Calculated properties

crystal & space group & case & functional & remark & result \\
\hline
SrI2 & R-3m & - & GW (G₀W₀@PBE) & - & calculated band gap 5.70 eV \\
RuPt2 & I4/mmm & - & PBEsol & - & formation energy per atom 0.15 eV per atom \\
Ta2Mo2CN & Imm2 & - & BEEF-vdW & doubtful: it includes the strain energy of another functional's geometry & formation energy per atom -0.41 eV per atom \\
Fe3RuPt4 & I4/mmm & - & r²SCAN & not the ground state & incompressibility 235 GPa \\
Y2LiSi2 & P4/mbm & - & HSE06 & - & D(E) averaged from about 0.2 eV below to about 0.2 eV above EF 0.456 states/eV per atom \\
ordered Si0.5Ge0.5 & P6_3mc & (10-10)-plane biaxial strain: +1% & LDA & - & ΔE vs. the undeformed cell 2.419 meV/atom; avg. in-plane stress (+ = tension) 1.862 GPa \\
In4Se3S2 & C2/m & - & LDA & - & atomic volume 23.6 Å^3/atom \\
SrRuZnH6 & R3m & - & r²SCAN+D3(BJ)+SOC & - & formation energy per atom -0.34 eV per atom \\
Zr2TaNbO8F2 & P2 & +1.5% biaxial strain in the (001) plane & PBEsol & - & atomic volume 13.4 Å^3/atom \\
K2BaS2 & I4/mmm & - & PBEsol & - & calculated minimum direct band gap 2.252 eV \\
LuZr2NbO8 & I-4 & - & PBEsol & - & minimum optical phonon frequency ω_min at the Γ point (imaginary modes negative) 105.7 cm^-1; mean electronic dielectric constant ε∞ 5.459; static refractive index n(0) averaged over directions 2.337; signed birefringence (nε − nω) -0.069 \\
K2NiF4-type dicalcium silicate & I4/mmm & +3% shear deformation between [001] and [100] & HSE06 & - & calculated band gap 6.13 eV \\